Simulation summary

the reactant adduct in the vapor-phase ligand-exchange step TaF5 + Al(CH3)2Cl → TaClF4 + Al(CH3)2F (singlet state) was studied in ωB97M-V//ωB97X-D3(BJ) (remark: not checked against measurements), where its enthalpy at 298 K relative to the separated reactants equals -97.4 kJ/mol.
The reaction Mg* + HCOOH(g) → Mg(HCOO)* + H* (on O) at a top Mg atom (originally bonded to 5 O) on clean MgO(100) (1.41 nm² supercell) was studied in rev-vdW-DF2//r2SCAN+rVV10 (remark: not checked against measurements), where its reaction energy of the ligand's uptake equals -1.38 eV.
Within RPBE//r2SCAN+rVV10, the reaction H2O(g) → O(surface) + H2(g) on O/Pt(111) with 30.0 O atoms nm⁻² adsorbed on the originally clean surface (0.80 nm² supercell) (remark: r2SCAN+rVV10 missed its lab check; a rebuilt layer, which a real surface needn't reach; r2SCAN+rVV10's magnetism here may be an artefact) is found to have a mean reaction energy (from zero up to this coverage) of 1.88 eV.
HfCl4 adsorbed on α-quartz SiO2(10-10) with 7.6 vicinal silanols per nm² (molecular adsorption, coverage 0.76 nm⁻²) was studied in RPBE-D3//r2SCAN+rVV10 (remark: the same calculation in r2SCAN+rVV10 missed its lab check), where its adsorption energy (negative if bound) equals -0.70 eV.
Within vdW-DF2, atomic Cl adsorbed on bare Cu(111) (coverage 1.14 per nm²) (remark: the same calculation in r2SCAN+rVV10 missed its lab check) is found to have an adsorption energy (negative if bound) of -2.92 eV and an adsorption energy (against half a free Cl2 molecule) of -1.79 eV.
Within DFT-r2SCAN, a Si_{In} center in ordered In0.125Al0.875N [Cm] (atomically ordered alloy) is found to have a Bader charge of the Si atom (defect charge +1) of 3.15 e.
Within LAK on r2SCAN geometries, an O atom (bonded to 2 Ga and 1 Zn; 2.89 Å from the defect) at an O vacancy holding two H (charge 0; as two H on metals; the missing O was bonded to 1 Ga and 3 Zn; nearest metals Zn at 2.0 Å, Zn at 2.1 Å, Ga at 2.6 Å, Zn at 2.8 Å and Zn at 3.3 Å) in amorphous multicomponent oxide with In, Ga and Zn cations in a mole ratio of 1:3:6 (remark: such values missed their lab check; a learned potential made the glass) is found to have a quadrupole coupling C_Q of ¹⁷O of 5.26 MHz.
Within RPBE//rev-vdW-DF2, the reaction Al(dmap)Cl* → Al(dmap)* + Cl* on Al-terminated θ-CuAl2(001) (dmap: 1-dimethylamino-2-propoxide) (remark: this method puts whole depositions too far uphill) is found to have a reaction energy (each species adsorbed separately) of 0.33 eV.
Within r2SCAN+rVV10, the reaction O-H* + SiMe3Cl → O-SiMe3* + HCl (SiMe3Cl = chlorotrimethylsilane) on amorphous Al2O3 with 7.2 OH/nm² (surface cell area 1.11 nm²) (remark: this method missed its lab check on barriers; a lower path may exist; one patch of a glass that a learned potential made; other bonds change too; the slab has a lower form) is found to have an activation barrier (from the adsorbed state) of 0.38 eV, a transition-state energy (relative to the separated reactants) of -0.32 eV and a largest barrier from a minimum on the path itself of 0.70 eV.
The etch step *OH + *OH → *O + H2O(g) (H2O forming from OH and a neighbouring OH; once the site has reacted with 2 HF) on adsorbate-free, SrO-terminated (001) slab of tetragonal SrTiO3 (1.21 nm² supercell) was studied in HSE06-D3(BJ)//r2SCAN+rVV10 (remark: not checked against measurements; the initial surface may have a lower form), where its reaction energy (to the separated products) equals 2.00 eV and its reaction energy (to the adsorbed products, before desorption) equals 0.95 eV.
Within ωB97M-V/SMD//B3LYP-D4, OH⁻ attack on a Ge(OH)3-SnH3 cluster representing GeSn with Ge–Sn bond rupture in aqueous medium (extra explicit waters: 3, etchant: 1 M, mechanism: associative) (remark: this method missed its lab check; the change with temperature is unreliable) is found to have a Gibbs energy barrier at 80 °C (largest rise from the reactants or any minimum reached first) of 87.3 kJ/mol and a log10 of the Eyring rate per bond in s⁻¹ (80 °C, 1 mol/L of etchant) of 0.0.
Within harmonic transition-state theory on r2SCAN+rVV10//rev-vdW-DF2, the F-transfer step from adsorbed CF3C(O)CC(CF3)O to the Ir(211) surface, CF3C(O)CC(CF3)O* → CF2C(O)CC(CF3)O* + F* (remark: the same calculation in rev-vdW-DF2 missed its lab check on barriers) is found to have a log10 of the forward rate constant in s⁻¹ (200 °C) of 3.7, a log10 of the forward rate constant in s⁻¹ (300 °C) of 5.3, a log10 of the forward rate constant in s⁻¹ (400 °C) of 6.5 and a log10 of the backward rate constant in s⁻¹ (300 °C, per site at unit coverages) of 0.7.
Within ωB97M-V//ωB97X-D3(BJ), the gas-phase dissociation CH2FCH=CH2⁻ (in loosely held pieces) → CH2FCHCH⁻ + H (parent molecule: 3-fluoropropene) (remark: not checked against measurements; the ion is at best metastable) is found to have a dissociation energy at 0 K of 3.27 eV.
An O atom (bonded to 1 In, 1 Ga and 1 Zn; 3.82 Å from the defect) at interstitial H (charge +1; as a hydroxyl; nearest metals Zn at 2.4 Å, In at 2.6 Å, Ga at 2.6 Å, In at 2.8 Å and In at 2.9 Å) in amorphous InGaZnO4 quenched at 270 K/ps was studied in DFT-r2SCAN (remark: such values missed their lab check; a learned potential made the glass), where its quadrupole coupling C_Q of ¹⁷O equals -5.23 MHz and its field-gradient asymmetry η equals 0.86.
polar orthorhombic HfO2 (space group Pca2_1) with 3.12% of the cations replaced by Y and 3.12% by Nb (zero stress, single Hf30YNbO64 SQS, homogeneous polarization switching via Pbcm, O ions crossing the cation planes) was studied in r2SCAN+rVV10 (remark: not checked against measurements), where its switching barrier equals 162.5 meV per formula unit, its energy of the reversed state relative to the start, with the dopants left in place equals 0.4 meV per formula unit and its spontaneous polarization (half the charge switched along c) equals 68.0 μC/cm².
Within r2SCAN+rVV10, a rearranged form of amorphous Si3N4 with F and NH, after replacing 2.6 N per nm² by 3 F each (1.16 nm² supercell) (remark: a rebuilt layer, which a real surface needn't reach; one patch of a glass that a learned potential made) is found to have a mean Bader charge (added F bonded to 1 Si) of -0.87 e and a mean F-Si bond length (added F bonded to 1 Si) of 1.579 Å.
H_{i}-N_{O} in B4 zinc oxide (charge +1, spin 1/2, about Cs symmetry, nucleus: O with 4 Zn at 1.89 to 2.00 Å, 3.21 Å from the atom with the most spin) was studied in r2SCAN on HSE06 geometries (remark: in a test radical the isotropic part was over 25% off the all-electron value), where its isotropic ¹⁷O hyperfine coupling a equals -6.90 MHz and its axial ¹⁷O hyperfine coupling b (A∥ = a + 2b) equals -8.59 MHz.
An N atom (bonded to 2 C and Si) of intact adsorbed SiH3(NiPr2) on bare TiN(100) (coverage 0.86 per nm²) was studied in r2SCAN ΔSCF on r2SCAN+rVV10 geometries (remark: its lab check passed, but had no case like this), where its initial-state part of the N 1s shift (relative to the substrate's own line) equals 0.73 eV.
Within r2SCAN-D4/SMD//B3LYP-D4 with 12 explicit outer waters, the reaction [PtCl5(H2O)]⁻ + Cl⁻ ⇌ [PtCl6]²⁻ + H2O in aqueous solution (remark: the same calculation in ωB97M-V/SMD missed its lab check; the method's mean absolute error on like measurements is 1.9 log units) is found to have a log10 of the binding constant at 25 °C of -1.6.
the reaction Ti(N(CH3)2)2(C2H5)Cl* + H* → Ti(N(CH3)2)2Cl* + C2H6* on Al-terminated γ-TiAl(110) was studied in rev-vdW-DF2, where its Ti-C distance in the transition state (breaking bond) equals 2.30 Å, its C-H distance in the transition state (forming bond) equals 1.58 Å, its magnitude of the transition state's imaginary frequency (rigid slab) equals 975 cm-1, its net Bader charge on the adsorbate in the transition state equals -1.56 e and its zero-point correction to the forward barrier equals -0.05 eV.
Within DFT-r2SCAN, an ordered alloy with C on 1 of 8 P sites in InP [F-43m] (neutral In8P7C cell of symmetry F-43m, in tension along [111], other stresses relaxed) is found to have a transverse strain (along [1-10], at 1% tensile strain) of -0.3 %, a transverse strain (along [1-10], at 2.5% tensile strain) of -0.6 %, a transverse strain (along [1-10], at 5% tensile strain) of -1.2 %, a transverse strain (along [1-10], at 7.5% tensile strain) of -1.8 %, a transverse strain (along [1-10], at 10% tensile strain) of -2.1 % and a transverse strain (along [1-10], at 12.5% tensile strain) of -2.4 %.
Within r2SCAN+rVV10, polar orthorhombic (Pca21) ZrO2 ((111) thin film under -3% biaxial strain) (remark: not checked against measurements) is found to have a lattice constant a of 5.199 Å, a lattice constant b of 5.010 Å and a lattice constant c of 5.034 Å.
Within B2GP-PLYP-D3(BJ)//ωB97X-D3(BJ), gaseous InF3(OMe2) (name: (dimethyl ether)trifluoroindium) (remark: not checked against measurements) is found to have a vertical ionization energy of 12.17 eV, an adiabatic ionization energy (the cation is in loosely held pieces) of 10.54 eV, a vertical electron affinity of 0.22 eV, an adiabatic electron affinity (the anion is in loosely held pieces) of 1.53 eV and an anion vertical detachment energy (the anion is in loosely held pieces) of 3.87 eV.
Within DFT-HSE06, interstitial As (As_{i}) diffusion in rutile germanium dioxide [P42/mnm] (path: the lowest for long-range travel along one line, charge +3) (remark: not checked against measurements) is found to have a migration barrier of 1.96 eV.